First-principles data

PBE gives ZrNi$_3$ (Pm$\bar{3}$m) a net magnetic moment of 0.00 μB/atom.
r2SCAN+rVV10 gives Bi$_2$MnO$_3$F$_3$ (P2$_1$) a formation energy of -2.15 eV/atom.
HSE06 predicts that Mg$_3$AlBN$_4$ (P2/m) has a calculated band gap of 3.68 eV.
PBE predicts that LiCrSe$_2$ (P$\bar{3}$m1) has a net magnetic moment of 0.75 μB/atom.